Calculated properties

LDA (VWN) predicts that rubidium iridium sulfide (RbIrS2) (space group P6_3/mmc, No. 194) has a theoretical bandgap of 0.99 eV. Hartree-Fock predicts that CO2 (space group Pa-3, No. 205) (at 2 GPa) has a theoretical bandgap of 17.35 eV. HSE gives ordered In0.6Al0.2Ga0.2P0.4As0.6 (space group Pm, No. 6) (-2.4% [001] uniaxial strain) a theoretical bandgap of 1.13 eV. M05-2X predicts that Pb2Ta2O7 (space group C2/m) has a theoretical bandgap of 6.99 eV.